Calculated properties

crystal  symmetry  system  functional  remark  highest Γ-point phonon frequency [cm^-1]
CaCr4MnSe8  F-43m  +1% uniaxial deformation along [111], cell otherwise fixed  GGA-PBEsol  without LO-TO splitting  284
KLiAgVTe4  I-4  on the lattice of KNaLiVTe4  r²SCAN  without LO-TO splitting  289
AuBiOSe  P4/nmm  on the lattice of AgBiOSe  MACE-MPA-0+D3(BJ) (machine-learned potential)  without LO-TO splitting  393
O6Si2Ti  P-31m  -  r²SCAN  without LO-TO splitting  830
Al3As2Sb  I-4m2  (110) in-plane biaxial strain of +1.5%  GGA-PBEsol  without LO-TO splitting  362
AlInN8Sc6  R3m  -  r²SCAN  without LO-TO splitting  701
CaNbP2  R-3m  -  GGA-PBEsol  without LO-TO splitting  375
GaRh3  Pm-3m  -  HSEsol+SOC  without LO-TO splitting  242